{"compound": "ReK2Br6", "space_group": "Fm-3m, cubic", "system": "constrained to the K2ReCl6 lattice", "method": "PET-OMat-S (machine-learned potential)", "bulk modulus K [GPa]": 32}
{"compound": "SiGe", "space_group": "R-3m, rhombohedral", "method": "PET-OMAD-S (machine-learned potential)", "bulk modulus K [GPa]": 76}
{"compound": "BeMgO2", "space_group": "P3m1, trigonal", "method": "SevenNet-0 (machine-learned potential)", "bulk modulus K [GPa]": 136}
{"compound": "Ta3Sr2BaO9", "space_group": "Cmmm, orthorhombic", "method": "MACE-MPA-0 (machine-learned potential)", "bulk modulus K [GPa]": 175}
{"compound": "L12 Pt3Ni", "method": "PET-OMat-S (machine-learned potential)", "bulk modulus K [GPa]": 224}
{"compound": "GaInScN3", "space_group": "C2/m, monoclinic", "method": "PET-OMat-S (machine-learned potential)", "bulk modulus K [GPa]": 178}
{"compound": "Ag2MgSiTe4", "space_group": "I-4, tetragonal", "method": "MACE-MPA-0 (machine-learned potential)", "bulk modulus K [GPa]": 37}
{"compound": "Zn2STe", "space_group": "P3m1, trigonal", "method": "DFT-PBEsol", "bulk modulus K [GPa]": 60}
{"compound": "SnTiS4", "space_group": "P3m1, trigonal", "method": "PBE+D3(BJ)", "bulk modulus K [GPa]": 40}
{"compound": "InLiO2", "space_group": "R-3m, rhombohedral", "method": "MACE-MPA-0 (machine-learned potential)", "bulk modulus K [GPa]": 94}
{"compound": "Ni", "method": "DFT-PBEsol", "bulk modulus K [GPa]": 232, "lab value": "bulk modulus = 188 GPa (fcc, 0 K)"}
{"compound": "CoMnV2P2", "space_group": "R3m, rhombohedral", "method": "DFT-PBE", "bulk modulus K [GPa]": 205}
{"compound": "cubic AlN", "space_group": "F-43m, cubic", "method": "DFT (LDA)", "bulk modulus K [GPa]": 213, "lab value": "AlN (wurtzite, P63mc): bulk modulus = 208 GPa"}
{"compound": "Al4NPAs2", "space_group": "Cm, monoclinic", "method": "DFT-PBEsol", "bulk modulus K [GPa]": 86}
{"compound": "Mo", "method": "DFT (LDA)", "bulk modulus K [GPa]": 291, "lab value": "bulk modulus = 273 GPa (bcc, 298 K)"}
{"compound": "Y2Se3", "space_group": "R-3m, rhombohedral", "method": "PBE+D3(BJ)", "bulk modulus K [GPa]": 33}
{"compound": "In3GaTe2Se2", "space_group": "P3m1", "method": "PET-OMAD-S+D3(BJ) (machine-learned potential)", "bulk modulus K [GPa]": 33}
{"compound": "CrSe2O6", "space_group": "P21/c", "method": "PET-OMat-S (machine-learned potential)", "bulk modulus K [GPa]": 30}
{"compound": "Ni3Pd3GeSi2", "space_group": "P-6, hexagonal", "method": "SevenNet-l3i5 (machine-learned potential)", "bulk modulus K [GPa]": 178}
{"compound": "D022 Al3Nb", "space_group": "I4/mmm, tetragonal", "method": "PET-MAD-S 1.6 (machine-learned potential)", "bulk modulus K [GPa]": 122}
{"compound": "Th2BiO2I", "space_group": "P4mm", "method": "DFT-PBEsol", "bulk modulus K [GPa]": 69}
{"compound": "Co2RuTa", "space_group": "P4/mmm, tetragonal", "method": "SevenNet-0 (machine-learned potential)", "bulk modulus K [GPa]": 229}
{"compound": "O'3-MnNaO2", "method": "PET-OMat-S (machine-learned potential)", "remark": "not the ground state", "bulk modulus K [GPa]": 88}
{"compound": "B2 ScMg", "method": "DFT-PBE", "bulk modulus K [GPa]": 50}
{"compound": "Sn5GeC4", "space_group": "Imm2", "method": "PET-MAD-S 1.6 (machine-learned potential)", "bulk modulus K [GPa]": 106}
{"compound": "RbSn2AsBr2", "space_group": "P-6m2", "system": "on the lattice of RbPb2AsBr2", "method": "PET-OMat-S (machine-learned potential)", "bulk modulus K [GPa]": 21}
{"compound": "GeCuPF", "space_group": "P4/mmm, tetragonal", "method": "DFT-PBE", "bulk modulus K [GPa]": 76}
{"compound": "Pb2OF5", "space_group": "C2/m, monoclinic", "method": "SevenNet-0 (machine-learned potential)", "bulk modulus K [GPa]": 36}
{"compound": "In2PF", "space_group": "P4/nmm, tetragonal", "method": "SevenNet-l3i5 (machine-learned potential)", "bulk modulus K [GPa]": 49}
{"compound": "GaIn2AsSb2", "space_group": "P3m1", "method": "PET-OMat-S (machine-learned potential)", "bulk modulus K [GPa]": 41}
{"compound": "1T-HfS2", "space_group": "P-3m1, trigonal", "method": "PBE+D3(BJ)", "bulk modulus K [GPa]": 40, "lab value": "bulk modulus = 31.9 GPa"}
{"compound": "NbFeBa2O6", "space_group": "P4/mmm, tetragonal", "method": "CHGNet 0.3.0 (machine-learned potential)", "bulk modulus K [GPa]": 130}